DFT results

Q: What does r2SCAN meta-GGA give for C on Si's site near Si on Ti's site in Ti5Si3 in P63/mcm (replacing one 4d Ti atom) (remark: not checked against measurements; probably only metastable against splitting into two defects)?
A: The formation energy relative to that of interstitial C next to a vacancy of Ti, vacancy on the 4d Ti site is -0.67 eV.